Simulation summary

Formula & System & Functional & Remark & E$_{vac}$ − E$_{VBM}$ [eV] \\
\hline
WMoS4 & sheet & vdW-DF-cx & - & 5.87 \\
SnSe$_2$ & isolated sheet, both in-plane lattice constants changed by +1.5% & PBE & - & 6.37 \\
Bi$_2$As$_2$SeTe$_2$S$_3$ & isolated sheet & r2SCAN+rVV10 & doubtful & 5.57 \\
CdBiO$_2$Cl & isolated sheet & WC & - & 6.65 \\
GeSSe & isolated sheet & PBEsol & doubtful & 5.58 \\
GeNBr & isolated sheet, lattice fixed to that of SnNBr & HSE06@PBE & - & 7.58 \\
Sn$_3$Se$_4$S$_2$ & isolated sheet, uniaxial strain ε$_{yy}$ = -1%, y in-plane and ⊥ shortest lattice vector & PBEsol & - & 6.13 \\
ScAsSe$_2$Te & isolated sheet & r2SCAN & doubtful & 5.66 \\